Task: estimate the rev-vdW-DF2 result for AlH3(NMe3) adsorbed on bare C54-TiSi2(001) (coverage 0.64 per nm², intact) (remark: the thin slab distorts; the surface is metastable, as it has a lower form).
Answer: minimum H-Ti distance between adsorbate H and surface Ti 1.86 Å

Task: estimate the rev-vdW-DF2 result for Ti(N(CH3)2)3Cp adsorbed on Si-terminated TiSi(210) (axes b < c < a).
Answer: nearest surface Ti distance from adsorbate H 2.13 Å, maximum Ti-N bond length within the adsorbate 1.98 Å, maximum C-N bond length within the adsorbate 1.46 Å, maximum Ti-C bond length within the adsorbate 2.43 Å and d_max(C-C) within the adsorbate 1.42 Å

Q: What does r2SCAN+rVV10 give for SiHMe3 adsorbed on bare anatase TiO2(101) (coverage 0.86 per nm², intact)?
A: The minimum H-Ti distance between adsorbate H and surface Ti is 2.08 Å, the largest-magnitude change in Si-H bond length on adsorption (signed) is 0.017 Å and the largest-magnitude change in Si-C bond length on adsorption (signed) is -0.010 Å.